{"compound": "tetragonal FeNi(101)/cubic Mg2Sn(111) junction", "method": "r2SCAN+rVV10", "remark": "this method failed a lab check: work of separation", "work of interfacial separation [J/m2]": 2.11}
{"compound": "P41212 Ti5Si4(001) on Fm-3m TaN(100)", "method": "r2SCAN+rVV10", "work of interfacial separation [J/m2]": 2.99, "shortest nearest-neighbor distance across the interface [Å]": 1.96, "work function difference (Ti5Si4 minus TaN) [eV]": 0.537}
{"compound": "Fm-3m Co2FeAl(100) on Pm-3m SrTiO3(100), fit 2", "method": "r2SCAN+rVV10", "remark": "this method failed a lab check: work of separation", "work of interfacial separation [J/m2]": 2.87}
{"compound": "tetragonal Ta2B(211)/cubic TiC(100) junction", "method": "r2SCAN+rVV10", "work of interfacial separation [J/m2]": 3.82, "shortest nearest-neighbor distance across the interface [Å]": 1.62, "work function difference (Ta2B minus TiC) [eV]": -0.0145}